First-principles data

Within PET-OMat-S (machine-learned potential), BePbPAs (I2₁2₁2₁) is found to have a lowest optical phonon frequency at Γ (imaginary shown as negative) of 65.95 cm^-1.